Computed values

compound	functional	remark	energy of a surface-bond-breaking form relative to the ground-state intact form [eV]
5-atom Ru cluster on CH3-terminated Si(111), with one CH3 per top-layer Si atom	r2SCAN+rVV10	this method missed its lab check; reactions weren't searched for, so a lower one may exist	0.10